Calculations on the Si-Ti pair (Si$_\text{Hf}$–Ti$_\text{Hf}$) in ferroelectric orthorhombic HfO$_{2}$ (charge +1, spin 1/2, about C1 symmetry, nucleus: Hf with 7 O at 2.00 to 2.47 Å, 2.47 Å from the atom with the most spin) with PBEsol on HSE06 geometries (remark: a lower, rearranged state exists; the electron may be partly the host's own; the isotropic part lacks core polarization) yield an isotropic hyperfine coupling constant of ¹⁷⁷Hf of -4.48 MHz and a ¹⁷⁷Hf dipolar HFC A$_{dip}$ (A∥ = A$_{iso}$ + 2A_dip) of -0.14 MHz.